Computed values

Within SevenNet-l3i5 (machine-learned potential), Al3NiCoIr (Amm2, #38) is found to have a formation energy per atom of -0.77 eV atom⁻¹. Within MS-B86bl, Pt4Ni5 (I4/mmm, #139) (remark: doubtful: it includes the strain energy of another functional's geometry) is found to have a formation energy per atom of -0.10 eV atom⁻¹. potassium trifluoroargentate(II) (Pnma, #62) was studied in DFT (r2SCAN), where its formation energy per atom equals -2.05 eV atom⁻¹. Within DFT (PBEsol), Ag8Cu (P-31m) is found to have a formation energy per atom of 0.04 eV atom⁻¹.